{"formula": "CdHg2Cu2Te5", "sg": "R3m", "xc": "PET-OMAD-S (machine-learned potential)", "lowest optical phonon frequency at Γ (imaginary shown as negative) [1/cm]": 14.13}
{"formula": "Hf2WGa3", "sg": "R-3m", "xc": "PET-OMAD-S (machine-learned potential)", "lowest optical phonon frequency at Γ (imaginary shown as negative) [1/cm]": 68.86}
{"formula": "In2Al2AsSb3", "sg": "P-4m2", "xc": "DD-PBE0", "theoretical direct band gap [eV]": 0.688}
{"formula": "MgLaSn", "sg": "I4/mmm", "xc": "SevenNet-l3i5 (machine-learned potential)", "mean atomic volume [Å³/atom]": 29.0}
{"formula": "TaNi2Cu", "sg": "I4/mmm", "xc": "MACE-MPA-0 (machine-learned potential)", "c44 [GPa]": 130.4, "Voigt-Reuss-Hill Poisson ratio ν_VRH": 0.306, "longitudinal sound velocity vl (polycrystalline) [km/s]": 5.231, "transverse elastic wave velocity in the polycrystal [km/s]": 2.764, "Debye temperature from elastic constants [K]": 393.0}
{"formula": "Cs2CaH4", "sg": "I4/mmm", "xc": "GGA-PBEsol", "mean atomic volume [Å³/atom]": 22.3}
{"formula": "RbCa2Cl5", "sg": "Immm", "case": "strained +1.2% in shear between [010] and [100]", "xc": "PET-OMAD-S (machine-learned potential)", "remark": "without LO-TO splitting", "highest Γ-point phonon frequency [1/cm]": 252}
{"formula": "CsBrF2", "sg": "Pnnm", "xc": "r²SCAN", "d_max from F to its first coordination shell [Å]": 1.973}
{"formula": "RbHI2", "sg": "I4/mcm", "xc": "r²SCAN", "me* [m0]": 0.73}
{"formula": "LiIn2BiS2", "sg": "I-4m2", "xc": "r²SCAN", "E_f [eV per atom]": -0.68}
{"formula": "GaAl3AsSb3", "sg": "P3m1", "xc": "MACE-MPA-0 (machine-learned potential)", "E_f [eV per atom]": -0.20}
{"formula": "Ba2AuN", "sg": "R3m", "xc": "HSE", "remark": "doubtful: two programs disagree under PBEsol", "ρ_calc [g cm⁻³]": 7.091}